1. ZrSb (space group Fm-3m): r²SCAN (remark: without LO-TO splitting) top optical phonon 194 cm-1
2. β-cristobalite SiO2 (space group I-42d): PBEsol bulk modulus 23 GPa; vs experiment: SiO2 (amorphous, fused quartz): bulk modulus 36.5 GPa (approximate)